{"compound": "aqueous-phase HF attack cleaving the B–O linkage of a B(OH)2-OSi(OH)3 cluster representing borosilicate glass", "system": "etchant at 1 mol/L, no additional explicit waters, associative path", "method": "LC-ωPBE-D3(BJ)/SMD//B3LYP-D4", "remark": "this method missed its lab check; the change with temperature is unreliable", "log10 of the per-bond transition state theory rate in s⁻¹ at 80 °C in 1 M etchant": -2.7}
{"compound": "rupture of the Si-O bond of Si(OH)2-O in cyclic Si(OH)2O(SiH2O)4 by H2PO4⁻ in water, Si(OH)2O(SiH2O)4 serving as a cluster model of SiO2", "system": "3 additional explicit water molecules, 1 M etchant, associative mechanism", "method": "r²SCAN-D4/SMD//B3LYP-D4", "remark": "this method missed its lab check; the change with temperature is unreliable", "log10 of the per-bond transition state theory rate in s⁻¹ at 80 °C in 1 M etchant": 4.7, "log10 of the per-bond transition state theory rate in s⁻¹ at 160 °C in 1 M etchant": 4.2}
{"compound": "aqueous Si–Si hydrolysis of the silicon model cluster SiH(SiH3)2–SiH3", "system": "pure water, 6 explicit water molecules added, via the associative pathway", "method": "PBE0-D3(BJ)/SMD//B3LYP-D4", "remark": "this method missed its lab check; the change with temperature is unreliable", "log10 of the Eyring rate constant per bond (s⁻¹) in pure water at 80 °C": -8.1, "log10 of the Eyring rate constant per bond (s⁻¹) in pure water at 160 °C": -6.0}
{"compound": "the aqueous cleavage of the Al-Sb bond of AlCl2(H2O)-SbH2 (a cluster model of AlSb) by HCl", "system": "3 further explicit waters, etchant at 1 mol/L, its parts already together, direct path with no adduct", "method": "PBE0-D3(BJ)/SMD//B3LYP-D4", "remark": "this method missed its lab check; the change with temperature is unreliable; the metal has fewer neighbors than in many solids, so may react far more easily than its film; the metal may hold too few waters; ωB97M-V's barriers on metals are below measured ones", "log10 of the Eyring rate constant per bond (s⁻¹) at 80 °C and 1 M preassociated etchant": 4.1}